DFT results

With r2SCAN meta-GGA, we obtain for BaLaI5 (C2/c) a formation energy per atom of -2.05 eV/atom. With HSE06 hybrid DFT, we obtain for LiAl₂NbO₆ (R3, rhombohedral) a calculated bandgap energy of 5.18 eV. With optB88-vdW, we obtain for ZrSn₃S₇Se (R3m, rhombohedral) a calculated smallest valence-to-conduction band gap at the same k-point of 0.634 eV. Calculations on Hf₂RuN₃ (Immm, orthorhombic) with HSE03+SOC yield a mean atomic volume of 11.1 A^3/atom.